First-principles data

Q: What does HSE06 give for Ti on Si's site next to interstitial H in 4H-SiC [P63mc] (4H polytype, charge 0, spin 1/2, on the quasi-cubic site of Si, about Cs symmetry, nucleus: H with 1 C at 1.12 Å and 1 Ti at 1.78 Å, part of the defect, 1.78 Å from the atom with the most spin) (remark: this charge is never the stable one)?
A: The eigenvalue of A(¹H) closest to zero is -13.6 MHz, the ¹H hyperfine parameter A2 (principal values ordered by magnitude) is -17.0 MHz and the largest-magnitude eigenvalue of A(¹H) is 30.2 MHz.